{"compound": "tetragonal CaAu2GaGe", "space_group": "P4/nmm, tetragonal", "method": "DFT (r2SCAN)", "density of states at the Fermi level [per eV per atom]": 0.41}
{"compound": "Nb2Co2Ga", "space_group": "P4/mbm", "method": "DFT (r2SCAN)", "density of states at the Fermi level [per eV per atom]": 0.43}
{"compound": "Pd5Pt4Au", "space_group": "P4/mmm", "method": "DFT (r2SCAN)", "density of states at the Fermi level [per eV per atom]": 1.36}
{"compound": "orthorhombic Sc2CoNi2", "space_group": "Immm, orthorhombic", "method": "DFT (r2SCAN)", "density of states at the Fermi level [per eV per atom]": 0.61}
{"compound": "cubic Y4MgCo", "space_group": "F-43m, cubic", "method": "DFT (r2SCAN)", "density of states at the Fermi level [per eV per atom]": 0.85}
{"compound": "hexagonal Y3NiIn3Ga2", "space_group": "P-62m, hexagonal", "method": "DFT (r2SCAN)", "density of states at the Fermi level [per eV per atom]": 0.28}
{"compound": "tetragonal NiPdPtAu", "space_group": "P4mm, tetragonal", "method": "DFT (r2SCAN)", "density of states at the Fermi level [per eV per atom]": 0.67}
{"compound": "tetragonal Ca2Ru5Ga9", "space_group": "I4/mmm, tetragonal", "method": "DFT (r2SCAN)", "density of states at the Fermi level [per eV per atom]": 0.25}
{"compound": "monoclinic Ga7Al5", "space_group": "C2/m, monoclinic", "method": "DFT (r2SCAN)", "density of states at the Fermi level [per eV per atom]": 0.37}
{"compound": "orthorhombic Ca2PtGe3", "space_group": "Fmmm, orthorhombic", "method": "DFT (r2SCAN)", "density of states at the Fermi level [per eV per atom]": 0.34}
{"compound": "tetragonal NiRuRhPt", "space_group": "I-4m2, tetragonal", "method": "DFT (r2SCAN)", "density of states at the Fermi level [per eV per atom]": 0.95}
{"compound": "Ba3Ru(CN)3", "space_group": "P63/m", "method": "DFT (r2SCAN)", "density of states at the Fermi level [per eV per atom]": 0.21}
{"compound": "trigonal Rh5Te8", "space_group": "P-3m1, trigonal", "method": "DFT (r2SCAN)", "density of states at the Fermi level [per eV per atom]": 0.70}
{"compound": "orthorhombic Ag3TcCl8", "space_group": "C222, orthorhombic", "method": "r²SCAN+rVV10", "density of states at the Fermi level [per eV per atom]": 0.48}
{"compound": "hexagonal ScMn6Sn6", "space_group": "P6/mmm, hexagonal", "method": "DFT (r2SCAN)", "density of states at the Fermi level [per eV per atom]": 0.54}
{"compound": "V6CrRu", "space_group": "Pm-3", "method": "DFT (r2SCAN)", "density of states at the Fermi level [per eV per atom]": 0.85}
{"compound": "tetragonal NpOSe", "space_group": "P4/nmm, tetragonal", "method": "DFT (r2SCAN)", "density of states at the Fermi level [per eV per atom]": 0.058}
{"compound": "trigonal BaMgPt2Ga2", "space_group": "P-3m1, trigonal", "method": "DFT (r2SCAN)", "density of states at the Fermi level [per eV per atom]": 0.44}
{"compound": "monoclinic Sr2Pt6SnSi", "space_group": "C2/m, monoclinic", "method": "DFT (r2SCAN)", "density of states at the Fermi level [per eV per atom]": 0.28}
{"compound": "Ba3SrCu4", "space_group": "P3m1", "method": "r²SCAN+rVV10", "density of states at the Fermi level [per eV per atom]": 0.52}
{"compound": "monoclinic Pd6Au3Ga", "space_group": "P2_1/m, monoclinic", "method": "DFT (r2SCAN)", "density of states at the Fermi level [per eV per atom]": 0.52}
{"compound": "monoclinic Ba3PtIn", "space_group": "C2/m, monoclinic", "method": "DFT (r2SCAN)", "density of states at the Fermi level [per eV per atom]": 0.69}
{"compound": "rhombohedral Ba3Mg2In7", "space_group": "R-3m, rhombohedral", "method": "DFT (r2SCAN)", "density of states at the Fermi level [per eV per atom]": 0.43}
{"compound": "InGaBi", "space_group": "I4mm", "method": "r²SCAN+rVV10", "density of states at the Fermi level [per eV per atom]": 0.48}
{"compound": "tetragonal Mn2PtAl", "space_group": "I-4m2, tetragonal", "method": "DFT (r2SCAN)", "density of states at the Fermi level [per eV per atom]": 0.44}
{"compound": "monoclinic AgSb2Se4", "space_group": "C2/m, monoclinic", "method": "r²SCAN+rVV10", "density of states at the Fermi level [per eV per atom]": 0.35}
{"compound": "tetragonal Ti2NbAuN", "space_group": "P4/mmm, tetragonal", "method": "DFT (r2SCAN)", "density of states at the Fermi level [per eV per atom]": 0.47}
{"compound": "TiNi15Sn4", "space_group": "P4/mmm", "method": "DFT (r2SCAN)", "density of states at the Fermi level [per eV per atom]": 0.47}
{"compound": "Cr2N", "space_group": "P-31m", "method": "DFT (r2SCAN)", "density of states at the Fermi level [per eV per atom]": 0.42}
{"compound": "monoclinic Hf5Sb", "space_group": "C2/m, monoclinic", "method": "DFT (r2SCAN)", "density of states at the Fermi level [per eV per atom]": 0.75}
{"compound": "trigonal LaYCu2Ga2", "space_group": "P-3m1, trigonal", "method": "DFT (r2SCAN)", "density of states at the Fermi level [per eV per atom]": 0.59}
{"compound": "rhombohedral La2ZnRhO6", "space_group": "R-3, rhombohedral", "method": "DFT (r2SCAN)", "density of states at the Fermi level [per eV per atom]": 0.13}